We ran r2SCAN on Li₂LaCeS₄ (space group P2/m, #10) and found that its b-axis hole effective mass is 16 m₀.

When BaPt2Ge2 (space group Cmcm) is calculated with r2SCAN, the density of states at the Fermi energy is 0.27 per eV per atom.

When CaPdGa₃ (space group I4mm, #107) is calculated with r2SCAN, the Re(ε) at 633 nm is -18 and the ε2 at 633 nm is 18.

We ran HSE06 on SrAcCrO₄ (space group I4mm, #107) and found that its theoretical Eg^dir is 4.04 eV and its theoretical fundamental gap including spin–orbit effects is 3.91 eV.

We ran r2SCAN+rVV10 shifted to the HSE06 gap on C₉H₁₂O₄ (space group P1̄, #2) and found that its refractive index at 589 nm nearly normal to the ac plane is 1.58, its RI at 589 nm (34° from the c axis) is 1.66 and its refractive index n at 38° from [100] (λ = 589 nm) is 1.69.

We ran r2SCAN on MnNi2Cu (space group P4/mmm) and found that its ωp is 5.61 eV, its rms band velocity at the Fermi level is 4.17 ×10⁵ m/s, its ρ·λ is 9.83 ×10⁻¹⁶ Ω m², its minimum plasma frequency is 5.41 eV, its largest principal value of ωp is 5.71 eV and its ρλ product along the best axis is 9.11 ×10⁻¹⁶ Ω m².

We ran r2SCAN on LiPuZrS₄ (space group Imma, #74) and found that its net magnetization is 0.71 μ_B/atom.

When RbTlCdF₄ (space group I4mm, #107) is calculated with r2SCAN shifted to the HSE06 gap, the direct-transition absorption onset at α = 1 × 10⁴ cm⁻¹ is 5.39 eV, the theoretical absorption onset energy minus bandgap is 0.12 eV, the direct-transition absorption onset at α = 10 × 10⁴ cm⁻¹ is 5.41 eV, the α at 589 nm (direct transitions only) is 0.00 per μm and the ideal solar cell efficiency η (thickness L = 0.5 μm, direct absorption) is 0.0 %.

We ran r2SCAN on BaPtIn₂Ge (space group I4mm, #107) and found that its occupation n_5p per Ba atom is 5.9, its mean energy of the filled barium 5p states measured from the Fermi level is -13.55 eV, its occupation n_5d per Pt atom is 9.1, its mean energy of the filled platinum 5d states measured from the Fermi level is -3.23 eV, its occupation n_5s per In atom is 1.2 and its mean energy of the filled indium 5s states measured from the Fermi level is -5.43 eV.

When Pb₂In₃PaSe₆ (space group C2/m, #12) is calculated with r2SCAN+rVV10, the formation energy is -0.81 eV/atom.

When KSnP (space group R3m, #160) is calculated with r2SCAN+rVV10, the formation energy is -0.46 eV/atom.

We ran r2SCAN+U on Ca₂WMoO₆ (space group P2₁/c, #14) and found that its Curie–Weiss temperature is -93 K.